First-principles data

tetragonal YLuV$_{2}$Se$_{8}$ (I$\bar{4}$)
functional: PBEsol
remark: doubtful: the cell and its end members may not have kept one structure
mixing enthalpy with respect to I41/a YVSe$_{4}$ and I41/a LuVSe$_{4}$: 0.291 meV atom⁻¹